ordered Ta$_{0.5}$Nb$_{0.5}$WS$_{0.5}$Se$_{3.5}$ (Pm) by r2SCAN+rVV10 (remark: doubtful: it includes the strain energy of another functional's geometry) => energy of mixing from Nb2W2SSe7 and Ta2W2SSe7 in the Pm structure -0.810 meV/atom